Calculated properties

With HSE06, we obtain for Sr2Ca2Mg2AsP3 [Cm] a shortest Sr–neighbor distance in the first coordination shell of 3.111 Å and a d_max from Sr to its first coordination shell of 3.241 Å.

With r2SCAN, we obtain for ordered Sr0.5Ca0.5O2 [C2] a shortest Sr–neighbor distance in the first coordination shell of 2.510 Å and a d_max from Sr to its first coordination shell of 2.554 Å.